First-principles data

| Compound | Space group | Theory | Mass per unit volume [g/cm³] | Cohesive energy per atom [eV per atom] |
|---|---|---|---|---|
| CsCaYF6 | F-43m | DFT-r2SCAN | 3.54 | 5.37 |